Computed values

α-TeO2 in P41212, P on Te's site by DFT-r2SCAN => nearest-neighbour P–O distance, charge state +1 1.51 angstrom, phosphorus displacement from the lattice site in the +1 charge state 0.53 angstrom, nearest-neighbour P–O distance, charge state 0 1.48 angstrom, phosphorus displacement from the lattice site in the 0 charge state 0.58 angstrom, nearest-neighbour P–O distance, charge state -1 1.46 angstrom, phosphorus displacement from the lattice site in the -1 charge state 0.64 angstrom
bare Ru(0001), surface Ru atom (bonded to H and 9 Ru; level with the adsorbate-free surface's top heavy atom; one of 2 alike) beside intact adsorbed Mo(NMe2)4, coverage 0.99 per nm² by RPBE ΔSCF on r²SCAN+rVV10 geometries (remark: its lab check passed, but had no case like this) => ruthenium 3d5/2 electron binding energy below the Fermi level after calibration against a single experimental peak 279.66 eV, Ru 3d5/2 CLS relative to the substrate component -0.33 eV
[Ti(C2O4)(OH)2(H2O)2] in water, octahedral, singlet, ligand bound by 2 carboxyl O; ligand, in any protonation state: oxalate by ωB97M-V/SMD//B3LYP-D4 with 12 explicit outer waters => total outer-water charge (IAO) 0.25 e
methylated a-SiO2 slab modeling SiOCH, bearing 2.8 Si-CH3 groups and 1.4 OH groups per nm², reaction O-H* + SnCl4 → O-SnCl3* + HCl, lateral cell area 1.45 nm², under 10 Pa of gas by transition-state theory on HSE06-D3(BJ)//r²SCAN+rVV10 (remark: r2SCAN+rVV10 missed its lab check on sticking probabilities; one patch of a glass that a learned potential made; the slab may have a lower form) => Arrhenius activation energy of the reaction from the adsorbed state at 250 °C 0.70 eV, base-10 logarithm of the unimolecular rate constant from the adsorbed state in s⁻¹ at 250 °C 5.8, log kb (base 10, backward reaction, s⁻¹) at 250 °C 8.9, lg of the reactive collision probability at the surface at 250 °C -5.7